revTPSS predicts that LaMn2P2 (#139) has an enthalpy of formation of -0.99 eV per atom.
r²SCAN gives TiGeO4 (#13) an enthalpy of formation of -2.54 eV per atom.